compound & space group & case & method & remark & result \\
\hline
orthorhombic La$_{16}$As$_{2}$O$_{16}$Te$_{3}$Se$_{2}$ & Immm & - & r2SCAN+rVV10 & - & K$_{0}$ 71 GPa \\
cubic Fe$_{7}$Co & Im-3m & - & r2SCAN & - & enthalpy of formation -0.06 eV per atom \\
Sc2Co & I4/mcm & double counting: fixed, bands: r2scan, kelvin: 600 & r2SCAN+DMFT at 600 K with a fixed double counting, paramagnetic, with an assumed rate for phonons & with mostly assumed scattering & DMFT-calculated specific electrical resistance at 600 K 58 μΩ·cm; thermopower at 600 K from DMFT 21 uV/K \\
monoclinic Mg$_{2}$Sn$_{2}$AsP$_{3}$ & C2 & - & r2SCAN+rVV10 & - & enthalpy of formation -0.40 eV per atom \\